Li2BaSi2O6 (P2_1) | r2SCAN | ρ: 3.55 g/cc | decomposition energy (negative if stable): 39 meV per atom | atomization energy per atom: 5.80 eV/atom